First-principles data

When Ti2NbV2Fe (No. 12) (-4.5% (100) biaxial strain) is calculated with DFT-r2SCAN, the maximum distance from Ti to its first-shell neighbors is 3.160 Å and the strain perpendicular to the (100) plane is 4.880 %.
When Ti4N3 (No. 65) (uniaxial [010] strain of -0.75%) is calculated with DFT-r2SCAN, the maximum distance from Ti to its first-shell neighbors is 2.119 Å and the average lateral strain is 0.248 %.
We ran DFT-r2SCAN on Ti3MoIr2 (No. 65) (-0.5% (001) biaxial strain) and found that its maximum distance from Ti to its first-shell neighbors is 2.701 Å and its strain perpendicular to the (001) plane is 0.529 %.
We ran DFT-r2SCAN on TiSi3C4 (No. 25) (+1% (001) biaxial strain) and found that its maximum distance from Ti to its first-shell neighbors is 2.043 Å and its strain perpendicular to the (001) plane is -0.877 %.
When Cs2TiF4Cl2 (No. 12) (pressurized to 3 GPa) is calculated with DFT-PBEsol, the maximum distance from Ti to its first-shell neighbors is 1.858 Å and the volume change is -24.48 %.
When TiNb5 (No. 65) (pressurized to 7.5 GPa) is calculated with DFT-r2SCAN, the maximum distance from Ti to its first-shell neighbors is 2.837 Å and the volume change is -4.193 %.
When Ti2Cr (No. 63) (pressurized to 2 GPa) is calculated with DFT-r2SCAN, the maximum distance from Ti to its first-shell neighbors is 3.056 Å and the volume change is -1.393 %.
When AlGa3TiO8 (Cm) (at 10 GPa) is calculated with DFT-r2SCAN, the maximum distance from Ti to its first-shell neighbors is 1.974 Å and the volume change is -5.845 %.
When Ti2TaMoNb2C6 (No. 5) (-1% (001) biaxial strain) is calculated with DFT-r2SCAN, the maximum distance from Ti to its first-shell neighbors is 2.201 Å and the strain perpendicular to the (001) plane is 0.622 %.
We ran DFT-r2SCAN on Ti5Ga (No. 65) and found that its maximum distance from Ti to its first-shell neighbors is 2.908 Å.
When B19 TiPt (+2% (001) biaxial strain) is calculated with DFT-r2SCAN, the maximum distance from Ti to its first-shell neighbors is 3.036 Å and the strain perpendicular to the (001) plane is -1.486 %.
When HfTi2SiO8 (No. 35) (pressurized to 4.5 GPa) is calculated with DFT-HSE06, the maximum distance from Ti to its first-shell neighbors is 2.022 Å and the volume change is -1.753 %.
When TiWCoCu (No. 47) (uniaxial [001] strain of +2%) is calculated with DFT-r2SCAN, the maximum distance from Ti to its first-shell neighbors is 2.748 Å.
When β-aluminium titanate (No. 63) (uniaxial [001] strain of +2%) is calculated with DFT-r2SCAN, the maximum distance from Ti to its first-shell neighbors is 2.180 Å and the average lateral strain is -0.474 %.
When TiCu3 (No. 59) is calculated with DFT-r2SCAN, the maximum distance from Ti to its first-shell neighbors is 2.693 Å.
When Ti3Ru (No. 71) (-2% (001) biaxial strain) is calculated with DFT-r2SCAN, the maximum distance from Ti to its first-shell neighbors is 3.315 Å and the strain perpendicular to the (001) plane is 1.504 %.
We ran DFT-PBEsol on Ti5Te (Cmmm) and found that its maximum distance from Ti to its first-shell neighbors is 3.011 Å.